First-principles data

Formula & Symmetry & Case & Functional & Remark & Result \\
\hline
the reaction MoNI2* → MoI2* + N* on Mo/N-terminated β-Mo2N(001) & - & - & r²SCAN+rVV10//rev-vdW-DF2 & this method puts whole depositions too far uphill; the program warned about an electronic state & reaction energy (each species adsorbed separately) 0.11 eV \\
nitrided SiO2 on Si(001) & - & added F atom (bonded to 1 Si at 1.66 Å; 0.9 Å into the Si from the interface) at a regular Si-Si bond with added F (charge +1; 1.2 Å into the Si from the interface) in a stack & PBEsol ΔSCF on HSE06 geometries & atoms' shifts narrowly missed their lab check; one small model of the interface & core-level F 1s binding energy (from the valence band maximum of Si, calibrated to one measured line) 686.56 eV \\
RuCl2* + H* → RuCl* + HCl* on Ru(0001) & - & - & RPBE//rev-vdW-DF2 & only an estimate, as no saddle converged & activation barrier from the separately adsorbed reactants 1.30 eV \\
amorphous SiO2 surface bearing 4.1 OH groups per nm² & - & reaction O-H* + MoOCl4 → O-MoOCl3* + HCl, 1.45 nm² cell & r²SCAN+rVV10 & one patch of a glass that a learned potential made; the slab has a lower form & Bader charge of the reacting Mo atom at the transition state 2.51 e; Bader charge of the reacting Cl atom at the transition state -0.69 e \\
Ga2O3 (amorphous) & - & O atom (bonded to 3 Ga; 2.79 Å from the defect) at interstitial H (charge +1; as a hydroxyl; nearest metals Ga at 2.3 Å, Ga at 2.6 Å, Ga at 2.7 Å, Ga at 2.8 Å and Ga at 2.9 Å) & HSE06 on r²SCAN geometries & such values missed their lab check; a learned potential made the glass; includes a lasting rearrangement of the glass & quadrupole coupling C_Q of ¹⁷O 5.14 MHz \\
aqueous-phase acidic hydrolysis of the silicon–nitrogen bond by H3O⁺ in silicon nitride modeled as the Si(NHSiH3)2(NH2)-NHSiH3 cluster & - & 3 further explicit waters, etchant at 1 mol/L, associative path & ωB97M-V/SMD//B3LYP-D4 & this method missed its lab check; ωB97M-V's Si-N barriers are far below those from measured etch rates & gas-phase electronic part of the Gibbs energy barrier at 25 °C 42.3 kJ/mol; continuum solvation part of the Gibbs energy barrier at 25 °C -30.5 kJ/mol; zero-point part of the Gibbs energy barrier at 25 °C 6.6 kJ/mol; thermal enthalpy part of the Gibbs energy barrier at 25 °C -10.6 kJ/mol; entropic (-TΔS) part of the Gibbs energy barrier at 25 °C 25.1 kJ/mol \\
InGaZnO4 (amorphous) & - & Ga atom (bonded to 4 O; 2.44 Å from the defect) at interstitial H (charge -1; as a hydroxyl; nearest metals Ga at 2.4 Å, In at 2.5 Å, In at 2.7 Å, In at 2.9 Å and In at 3.1 Å) & LAK on r²SCAN geometries & such values missed their lab check; a learned potential made the glass; metals trap two of the electrons, and in HSE06 such forms are almost never as stable as charge +1; includes a lasting rearrangement of the glass & quadrupole coupling C_Q of ⁷¹Ga 20.9 MHz \\
clean Si(001)-2×1 & - & reaction SiH3Cl(g) → SiH3* + Cl* (dissociative adsorption; the two halves go to facing atoms of two dimer rows) at whichever two nearby dimer atoms give the lowest path (bare Si and bare Si), 2.36 nm² cell & r²SCAN+rVV10 & not checked against measurements & adsorption energy before reaction (negative if bound) -0.48 eV; reaction energy (from the separated reactants to the product, at the best site found) -2.33 eV \\
H interstitial near where Al2O3 meets the (0001) face of Al0.25Ga0.75N & - & 4.6 Å into the Al0.25Ga0.75N from interface 1, the Ga face, (0001), of Al0.25Ga0.75N against Al2O3, bonded to 1 N at charge +1, bonded to 1 Al + 2 Ga at charge -1 & HSE06 hybrid DFT & one site in one model; shallow levels aren't counted; its depth differs with its charge & stable charge with the Fermi level at the VBM of Al0.25Ga0.75N 1 e; stable charge with the Fermi level at the CBM of Al0.25Ga0.75N -1 e \\
GaN(0001), with NH2 on three in four of the top Ga atoms and NH3 on the rest & - & etch step *Ga + *NH2 + HF(g) → *Ga-F + NH3(g) (HF turning NH2 into NH3), 1.05 nm² cell & rev-vdW-DF2//r²SCAN+rVV10 & not checked against measurements; a barrierless path may exist; a higher saddle may lie on the way; the polar slab has an unscreened field; the saddle covers only a later part of the step & activation barrier (from the start of the path) 1.19 eV; transition-state energy (relative to the separated reactants) 0.32 eV \\
Cu(C3H2O4)(OH)²⁻ ion in water solution & - & T-shaped, singlet, ligand bound by 2 carboxyl O; ligand, in any protonation state: malonate & B3LYP-D4/C-PCM with no outer waters & - & highest harmonic wavenumber 3809 cm-1 \\
zinc-blende gallium arsenide & - & Hf_Ga, net spin 0 μB at charge +1 and 1 μB at charge 0 & r2SCAN meta-GGA & one charge would lose its carrier to a band & mass-weighted displacement ΔQ between the charge states (+1/0) 1.29 amu^½ Å; largest displacement of an atom between the charge states (+1/0) 0.03 Å \\
a free-standing (101) film of 8 cation layers cut from polar orthorhombic (Pca21) HfO2 & - & polar axis c, with 2 × (OH⁻ added on the positive face and H⁺ added on the negative face) per 36 Å² cell & r²SCAN on r²SCAN+rVV10 geometries & not checked against measurements & energy of the crystal that it was cut from relative to the bulk monoclinic (P21/c) phase 61.7 meV per cation \\
Al-doped polar orthorhombic ZrO2 (Pca2₁) with Al on 6.25% of cation sites and charge-compensating vacancies on 1.56% of O sites & - & (111) film at 0% biaxial strain, one quasi-random Zr30Al2O63 cell, uniform polarization reversal with the polar and spacer layers swapping roles & r2SCAN meta-GGA & the same calculation in r2SCAN+rVV10 missed its lab check; real films switch at far lower fields & intrinsic coercive field from the path's steepest slope (forward) 4.7 MV/cm; intrinsic coercive field from the path's steepest slope (backward) 3.0 MV/cm \\
β-silicon nitride & #176 & O_N, 2c (on the threefold axis) N site, charge +1, no free-carrier scattering, 1e20 defects/cm³, averaged over directions & r²SCAN + T-matrix and Boltzmann transport & this method missed its lab check on dopants that give free carriers; the defect's scattering is probably a little low; this method makes the pure crystal's conductivity far too high; a defect's relative effect may be much too large & reduction of the lattice thermal conductivity at 300 K 8.8 % \\
C40 tantalum disilicide & #180 & r2SCAN structure & r²SCAN with spin–orbit coupling & - & product ρλ of resistivity and mean free path (constant mean free path, along a) 19.5 ×10⁻¹⁶ Ω m²; product ρλ of resistivity and mean free path (constant mean free path, along c) 21.1 ×10⁻¹⁶ Ω m²; product ρλ of resistivity and mean free path (constant mean free path, from the conductivity's mean over directions) 20.0 ×10⁻¹⁶ Ω m² \\
an isolated pair of neutral Hf and Re atoms & - & lowest electronic state found, the interaction energy over the bare nuclei's repulsion & scalar-relativistic r²SCAN & not checked against measurements & screening function (1 Å apart) 0.00333 \\
amorphous In-Zn oxide (In:Zn = 1:3) & - & O atom (bonded to 1 In and 3 Zn at 1.95 to 2.25 Å), defect-free, quenched sample 2 & r²SCAN with semicore states & such values missed their lab check; a learned potential made the glass & quadrupole coupling C_Q of ¹⁷O -1.28 MHz \\
gas-phase reaction As(OEt)3 + H2O → As(OH)(OEt)2 + EtOH & - & - & PBE0-D3(BJ) & not checked against measurements & reaction enthalpy at 298 K 0.9 kJ/mol; reaction entropy at 298 K and 1 bar 27 J/(mol K) \\
Σ5 (210)[001] symmetric tilt grain boundary in L12 Al3Sc & - & - & PBEsol + Landauer transport & the same calculation in r2SCAN missed its lab check on pure metals' clean boundaries & specific resistance 1.48 fΩ m²; mean electron reflection probability 46.1 %; Landauer conductance per area 0.3117 ×10¹⁵ S/m² \\
SrTiO3 perovskite & - & (110) film clamped to the lattice of CaRuO3, space group Imm2, pseudocubic axes a ≤ b, single domain at 0 K and fixed strain & r²SCAN+rVV10 with PBEsol's Born charges and ε∞ & this method missed its lab check; functionals disagree on whether it's polar; seems to include a switch that may be irreversible; the cell is polar, so this may be a frozen ferroelectric's response; r2SCAN+rVV10 missed a lab check of how strain shifts anatase's soft mode; omits the quantum motion that keeps real SrTiO3 non-polar & polarization induced by 1 MV/cm (normal to the film, in the softer sense) 27.14 μC/cm²; energy density stored at 1 MV/cm (normal to the film, in the softer sense) 5.81 J/cm³ \\
bare tungsten(110) & - & reaction Mo(cht)(CO)3 → C10H7MoO3* + H* (by C-H scission; Mo(cht)(CO)3 = tricarbonyl(cycloheptatriene)molybdenum) at a full inhibitor layer of bis(dimethylamino)dimethylsilane (bound by SiMe2(NMe2)2 → SiC4H12N* + C2H6N*; 1.3 per nm²), 1.48 nm² cell & r²SCAN+rVV10 & not checked against measurements; the inhibitors move aside, over an unknown barrier & reaction energy (from the separated reactants to the adsorbed products) -0.83 eV \\
hydroxylated α-Al2O3(0001), with 15.3 bridging OH per nm² & - & band of the bend of OH bonded to Hf (mixed with the bend of OH bonded to two Al; one mode per cell) at the reacting site after the step O-HfCl3* + H2O → O-HfCl2(OH)* + HCl (earlier: HfCl4 binds at O-H and loses Cl as HCl), 1.4 nm² cell & DFT (PBEsol) & not checked against measurements; the product may have lower forms; less sure, as it couples to atoms that were held; rough, from few k-points & infrared intensity (per cell, summed over both in-plane directions) 3.4 km/mol \\
B-doped SiGe (F-43m, 7.3×10²⁰ cm⁻³, 3.12% of Ge sites substituted) & - & ordered alloy, periodic array of neutral dopants, at the undoped r2SCAN lattice, no spin-orbit coupling & TASK on r²SCAN geometries & the same calculation in HSE06 missed its lab check & optical effective mass of the holes 0.296 m_e; unscreened plasma energy 1.85 eV \\